Calculated properties

| formula | case | theory | remark | core-level Al 2p3/2 binding energy (from the vacuum level of the adsorbate-free surface, calibrated to one measured line) [eV] |
|---|---|---|---|---|
| chlorinated α-Al2O3(0001), with 5.1 terminal Cl and 5.1 bridging OH per nm² | surface Al atom (bonded to 3 O and Cl, and to O of the adsorbate; 1.9 Å below the adsorbate-free surface's top heavy atom; one of 2 alike) beside the adsorbed product of the step O-H* + Ti(OiPr)4 → O-Ti(OiPr)3* + iPrOH, coverage 0.73 per nm² | HSE06 ΔSCF on r²SCAN+rVV10 geometries | its lab check passed, but had no case like this; its calibration, in a metal, may not carry over; the product may have lower forms | 81.59 |